According to GGA-PBEsol, Si substituting for Ga in a sheet of GaS (1 in 18) (remark: doubtful) has a net spin moment of the cell of 0.499 μB and a largest spin moment on one atom of 0.013 μB. According to vdW-DF-C09, a neutral sulfur vacancy defect (next to 1 Zr) in perovskite barium zirconium trisulfide (Pnma, #62) (40-atom simulation cell) (remark: doubtful: the moment doesn't fit the electron count, so bands are partly filled on this k-mesh) has a net spin moment of the cell of 0.684 μB and a largest spin moment on one atom of 0.253 μB. According to GGA-PBEsol, a zinc dopant on a thallium site in a sheet of TlGeF3 (1-in-4 replacement) has a net spin moment of the cell of 1 μB and a largest spin moment on one atom of 0.289 μB. According to r²SCAN, a carbon dopant on a nitrogen site (site 3 of 4) in alpha-trisilicon tetranitride (P31c, #159) (1-in-16 replacement) has a net spin moment of the cell of 1 μB and a largest spin moment on one atom of 0.407 μB. According to AM05, Nb substituting for Ti in Ba2ZrTiO6 (Fm-3m) (1 in 4) (remark: doubtful) has a net spin moment of the cell of 0.111 μB and a largest spin moment on one atom of 0.026 μB. According to GGA-PBEsol, a neutral tantalum vacancy defect in K2TaNbO6 (Fm-3m, #225) (40-atom simulation cell) (remark: doubtful: the moment doesn't fit the electron count, so bands are partly filled on this k-mesh) has a net spin moment of the cell of 4.583 μB and a largest spin moment on one atom of 0.473 μB. At the DFT-LDA level, a neutral O vacancy in a sheet of Tl2O (36-atom cell) shows a net spin moment of the cell of 0.029 μB and a largest spin moment on one atom of 0.003 μB. According to HSEsol, an aluminum dopant on a germanium site (site 2 of 2) in GeSi2 (P3m1, #156) (1-in-8 replacement) (remark: doubtful) has a net spin moment of the cell of 0.000 μB and a largest spin moment on one atom of 0.000 μB.